## Mo5Ag3 [Cmm2]
EAM (force field) results
lowest zone-center optical phonon frequency (negative if imaginary): 11.69 cm-1

## Mn₂CoN [P6̄m2]
r²SCAN+rVV10 results
remark: doubtful: it includes the strain energy of another functional's geometry
E_form: -0.1 eV/atom

## SrHgAs [P6̄m2]
r²SCAN results
atomic volume: 28 Å³ per atom

## D022 TiAl3 [I4/mmm]
DFT-LDA results
bulk modulus: 116 GPa
measured: bulk modulus 105.6 GPa (tI8, polycrystal, average of single-crystal constants)

## HgGaSbSe [R3m]
rSCAN results
atomic volume: 29 Å³ per atom

## Au2CO3 [P21/m]
HSEsol results
calculated direct gap E_g,dir: 2.329 eV

## BaZnPbGa₂ [Imm2]
r²SCAN results
mass per unit volume: 7.266 g/cc
average nearest-neighbor distance ⟨d_NN⟩: 2.847 Å
a: 4.746 Å
b-axis lattice constant: 4.769 Å
c: 11.09 Å
avg. NN distance at the Pb site (4 neighbors): 2.817 Å

## MgMnCu₂N [P4/mmm]
MACE-MPA-0 (machine-learned potential) results
remark: not the ground state; without LO-TO splitting
highest-frequency Γ mode without LO–TO splitting: 540 cm-1

## Na₂SnS₂Te [Imm2], on the lattice of Ag2SnS2Te
r²SCAN results
calculated energy gap: 2.0 eV

## BaSrIn2 [R3m]
r²SCAN results
E_form: -0.5 eV/atom

## ZnBe4S2Se3 [I-4m2]
HSE results
calculated energy gap: 3.7 eV

## Al₆Si₅ [R3̄c], at 10 GPa
HSE results
calculated direct gap E_g,dir: 1.493 eV
hole eff. mass (directional harmonic avg.): 0.364 m₀

## Fe₃SnGe [R3̄m], spins 120° order
AM05 results
net magnetic moment μ: 0.0 μB per atom

## In₂ScB₂N₅ [Cm], on the lattice of In2AlB2N5
r²SCAN results
electron effective mass: 0.41 m₀

## MoSn2S2Se4 [C2/m]
r²SCAN+rVV10 results
net magnetic moment μ: 0.2 μB per atom

## DyGaH₄F₂ [I4/mmm]
B3PW91 results
maximum spin magnetic moment on a single atom: 4.910 μ_B